{"formula": "Cs2Ca2Br3Cl3", "sg": "P-6m2", "case": "1 + 1 superlattice", "xc": "PBE", "enthalpy of formation [eV/atom]": -2.17}